Crystal & System & Theory & Remark & Result \\
\hline
C2H2 adsorbed on Si-terminated Mo5Si3(110) & - & r2SCAN+rVV10//rev-vdW-DF2 & the same calculation in rev-vdW-DF2 missed its lab check & adsorption energy (negative if bound) -2.94 eV; formation energy (against CH4(g) and H2(g)) 1.97 eV \\
AlCl3 adsorbed on Ge(110), with one H on each top Ge atom & coverage 0.74 per nm², intact & HSE06-D3//r2SCAN+rVV10 & not checked against measurements; counts from the monomer, though the vapour can be largely dimers & adsorption energy (negative if bound) -0.91 eV \\
SiMeCl3 adsorbed on amorphous SiO2 with 4.1 OH per nm² & coverage 0.69 per nm², intact & RPBE-D3//r2SCAN+rVV10 & the same calculation in r2SCAN+rVV10 missed its lab check; one small patch, and a learned potential made the glass; the surface is metastable, as it has a lower form & adsorption energy (negative if bound) -0.69 eV \\
CH$_4$ adsorbed on the β-Si$_3$N$_4$(0001) surface bearing 6.0 F and 6.0 NH groups per nm² & coverage 0.67 per nm², intact & RPBE-D3//r2SCAN+rVV10 & not checked against measurements & adsorption energy (negative if bound) -0.18 eV \\
adsorbed CH$_3$NCH$_2$ on Mo(321) & - & rev-vdW-DF2 & this method missed its lab check & adsorption energy (negative if bound) -2.66 eV; formation energy (against CH4(g), NH3(g) and H2(g)) 0.45 eV \\
acetic acid adsorbed on bare amorphous InGaZnO4 & coverage 0.86 per nm², intact & RPBE-D3//r2SCAN+rVV10 & not checked against measurements; one small patch, and a learned potential made the glass; at best metastable, as a reacted form is lower in r2SCAN+rVV10 & adsorption energy (negative if bound) -1.35 eV \\
TiBr3 adsorbed on Al-terminated Al3Ti(110) & - & rev-vdW-DF2 & this method missed its lab check; the program warned about an electronic state & adsorption energy (negative if bound) -2.74 eV; formation energy (against Ti(s), HBr(g) and H2(g)) -5.47 eV \\
CH4 adsorbed on Co/Si-terminated CoSi2(110) & - & optB88-vdW//rev-vdW-DF2 & the same calculation in rev-vdW-DF2 missed its lab check & adsorption energy (negative if bound) -0.18 eV \\
C$_2$H$_6$ adsorbate on non-crystalline HfO$_2$ with an areal density of 6.7 OH groups per nm² & coverage 0.84 per nm², intact & r2SCAN+rVV10 & not checked against measurements; one small patch, and a learned potential made the glass & adsorption energy (negative if bound) -0.46 eV \\
NH$_3$ on Si(100)-(2×1) bearing a NH$_2$–H pair on every dimer in the same-side (non-alternating) arrangement along the row & coverage 0.85 per nm², intact & rev-vdW-DF2//r2SCAN+rVV10 & not checked against measurements & adsorption energy (negative if bound) -0.40 eV \\
AlMe2Cl adsorbed on GaN(10-10), with one NH2 on each top Ga and one H on each top N & coverage 1.01 per nm², intact & HSE06-D3//r2SCAN+rVV10 & not checked against measurements; counts from the monomer, though the vapour can be largely dimers & adsorption energy (negative if bound) -2.08 eV \\
N$_2$H$_4$ on Si$_{0.5}$Ge$_{0.5}$(100) whose Si–Ge dimers carry OH on Si and H on Ge, alternating sides along the row & coverage 0.82 per nm², intact & RPBE-D3//r2SCAN+rVV10 & not checked against measurements; one random arrangement of the alloy & adsorption energy (negative if bound) -0.75 eV \\
butanal adsorbed on bare β-Mo2N(001) & coverage 0.69 per nm², intact & r2SCAN+rVV10 & this method missed its lab check; the surface is metastable, as it has a lower form & adsorption energy (negative if bound) -2.41 eV \\
Hf(OEt)4 adsorbed on W(110), with half a layer of O in threefold hollows (2×1) & coverage 0.59 per nm², intact & r2SCAN+rVV10 & not checked against measurements; counts from the monomer, though the vapour can be largely dimers & adsorption energy (negative if bound) -2.90 eV \\
cyclo-CH$_2$CH$_2$CH$_2$CHCH_ads at the Al/Ni-terminated NiAl(110) surface & - & r2SCAN+rVV10//rev-vdW-DF2 & the same calculation in rev-vdW-DF2 missed its lab check & adsorption energy (negative if bound) -0.57 eV; formation energy (against CH4(g) and H2(g)) 4.85 eV \\
SiH2(NHtBu)2 adsorbed on TiN(111), with a full layer of O in the places of the next N & coverage 0.68 per nm², intact & vdW-DF2 & not checked against measurements; an idealized termination; at best metastable, as a reacted form is lower in r2SCAN+rVV10; a bond of the surface opens & adsorption energy (negative if bound) -1.89 eV \\
Al2Me6 adsorbed on hydroxylated α-Al2O3(0001), with 15.3 bridging OH per nm² & coverage 0.73 per nm², intact & ωB97M-V//r2SCAN+rVV10 & not checked against measurements; partly dissociated, with a bond stretched by over 18% & adsorption energy (negative if bound) -1.50 eV \\
Rh(111) with adsorbed CH$_4$ and no other surface species or termination layer & coverage 1.01 per nm², intact & r2SCAN+rVV10 & this method missed its lab check & adsorption energy (negative if bound) -0.21 eV \\
CH$_2$CHCHCHCCH adsorbed on the Al-terminated θ-CuAl$_2$(001) surface & - & optB88-vdW//rev-vdW-DF2 & the same calculation in rev-vdW-DF2 missed its lab check & adsorption energy (negative if bound) -3.19 eV; formation energy (against CH4(g) and H2(g)) 5.93 eV \\
AlH$_2$(N(CH$_3$)$_2$) adsorbed at the Al/Ir-terminated (110) face of IrAl & - & r2SCAN+rVV10//rev-vdW-DF2 & the same calculation in rev-vdW-DF2 missed its lab check; a bond is so stretched that an adsorbate may be little more than its pieces & adsorption energy (negative if bound) -4.28 eV; formation energy (against Al(s), CH4(g), NH3(g) and H2(g)) -1.54 eV \\
H$_2$O/IrSi(011), Si-terminated, axes b < a < c & - & rev-vdW-DF2 & this method missed its lab check & adsorption energy (negative if bound) -0.73 eV \\
atomic F adsorbed on Ni-terminated δ-Ni2Si(100) (axes b < a < c) & - & RPBE//rev-vdW-DF2 & the same calculation in rev-vdW-DF2 missed its lab check & adsorption energy (negative if bound) -4.26 eV; formation energy (against HF(g) and H2(g)) -0.58 eV \\
trisilylamine adsorbed on bare Cu(111) & coverage 1.14 per nm², intact & vdW-DF2 & the same calculation in r2SCAN+rVV10 missed its lab check & adsorption energy (negative if bound) -0.47 eV \\
AlF on Al/Rh-terminated RhAl(110) & - & RPBE//rev-vdW-DF2 & the same calculation in rev-vdW-DF2 missed its lab check & adsorption energy (negative if bound) -2.60 eV; formation energy (against Al(s), HF(g) and H2(g)) -2.54 eV \\
adsorbed H atom on the bare (0001) surface of ruthenium & coverage 0.99 per nm² & RPBE & the same calculation in r2SCAN+rVV10 missed its lab check & adsorption energy (negative if bound) -2.78 eV; adsorption energy (against half a free H2 molecule) -0.49 eV \\
SiCl$_4$ on AlN(10-10) where each outermost Al holds one OH and each outermost N holds one H & coverage 1.08 per nm², intact & r2SCAN+rVV10 & not checked against measurements; the surface is metastable, as it has a lower form; at best metastable, as a reacted form is lower in r2SCAN+rVV10 & adsorption energy (negative if bound) -0.62 eV \\
acetic acid adsorbed on fluorinated rutile SnO2(110), with 4.7 terminal F and 4.7 bridging F per nm² & coverage 0.78 per nm², intact & HSE06-D3//r2SCAN+rVV10 & not checked against measurements; depends on the slab's thickness & adsorption energy (negative if bound) -0.83 eV \\
AlCl₃/α-MoO₃(010) (clean surface) & coverage 0.77 per nm², intact & r2SCAN+rVV10 & not checked against measurements; counts from the monomer, though the vapour can be largely dimers & adsorption energy (negative if bound) -1.10 eV \\
EtNH2 adsorbed on bare NiSi(010), in the setting Pnma, whose b is the shortest axis & coverage 0.89 per nm², intact & r2SCAN+rVV10 & not checked against measurements; the thin slab distorts; the surface is metastable, as it has a lower form & adsorption energy (negative if bound) -1.74 eV \\
SiH$_4$ on the clean TiO$_2$-terminated tetragonal SrTiO$_3$(001) surface & coverage 0.83 per nm², intact & ωB97M-V//r2SCAN+rVV10 & not checked against measurements; the real surface's reconstruction is left out & adsorption energy (negative if bound) -1.47 eV \\
SiH4 adsorbed on Co/Si-terminated CoSi(100) & - & rev-vdW-DF2 & this method missed its lab check & adsorption energy (negative if bound) -1.07 eV \\
Al(111) with adsorbed TiCl$_4$ and no other surface species or termination layer & coverage 0.91 per nm², intact & r2SCAN+rVV10 & this method missed its lab check & adsorption energy (negative if bound) -1.13 eV \\